Simulation summary

Compound, Space group, Theory, Theoretical band gap [eV]
PbCd₂Se₃, Imm2, r²SCAN, 1.87